Simulation summary

| formula | symmetry | theory | remark | calculated band gap [eV] |
|---|---|---|---|---|
| anti-Ruddlesden-Popper Sr4Sb2O | I4/mmm | HSE06 | - | 1.56 |
| BiHoSr2O6 | P21/c, no. 14 | r2SCAN | 4f levels left out | 2.77 |